DFT-PBEsol run on Sr3P2 in P-3m1 finished: formation energy = -1.1 eV per atom [measured: Sr3P2 (phase not stated): formation enthalpy = -152 kcal/mol (298 K)]